DFT results

## Rh2SnV in Fm-3m
WC results
N(E) within ~0.2 eV of EF: 1.518 states/eV per atom
average Fermi velocity: 1.746 10⁵ m/s
spin polarisation of the electronic states near the Fermi level: 52.05 %
largest local magnetic moment (spin contribution): 1.564 μ_B

## Ir3Co3Al2 in P-6m2
r²SCAN results
N(E) within ~0.2 eV of EF: 0.734 states/eV per atom
spin polarisation of the electronic states near the Fermi level: -52.23 %
largest local magnetic moment (spin contribution): 1.958 μ_B

## Pt2Ru3 in P-3m1
LDA results
N(E) within ~0.2 eV of EF: 1.401 states/eV per atom

## Fe3Co2Mn in P-3m1, -1% biaxial strain in the (10-10) plane
LDA results
N(E) within ~0.2 eV of EF: 1.181 states/eV per atom
spin polarisation of the electronic states near the Fermi level: 14.27 %
largest local magnetic moment (spin contribution): 2.534 μ_B

## GeTa in F-43m
GGA-PBEsol results
N(E) within ~0.2 eV of EF: 0.858 states/eV per atom
average Fermi velocity: 3.651 10⁵ m/s

## O6Pb2SnTa in P4/mmm, at 2.5 GPa
LDA results
N(E) within ~0.2 eV of EF: 0.291 states/eV per atom

## V6FeNi in Pm-3
GGA-PBE results
N(E) within ~0.2 eV of EF: 0.873 states/eV per atom

## La6ZnInC2 in P4/mmm
GGA-PBE results
N(E) within ~0.2 eV of EF: 1.009 states/eV per atom

## CdCu2O4Sn in P-3m1
LDA (VWN) results
N(E) within ~0.2 eV of EF: 0.550 states/eV per atom
largest local magnetic moment (spin contribution): 0.000 μ_B

## LaMg4Si3 in P4/mmm
LAK results
N(E) within ~0.2 eV of EF: 0.276 states/eV per atom

## β-cobalt monoaluminide, at 10 GPa
GGA-PBE results
N(E) within ~0.2 eV of EF: 0.401 states/eV per atom
average Fermi velocity: 3.284 10⁵ m/s

## AlC2Cr4Ga in P-6m2
GGA-PBEsol results
N(E) within ~0.2 eV of EF: 0.807 states/eV per atom